{"formula": "BaCu4Te3", "sg": "Cmcm", "xc": "r²SCAN", "smallest copper–copper separation d_min [Å]": 2.53, "Cu–Te nearest-neighbor distance [Å]": 2.61, "Ba–Te nearest-neighbor distance [Å]": 3.57}
{"formula": "CrMg6S8", "sg": "Fm-3m, cubic", "xc": "r²SCAN", "Cr–S nearest-neighbor distance [Å]": 2.43, "Mg–S nearest-neighbor distance [Å]": 2.58}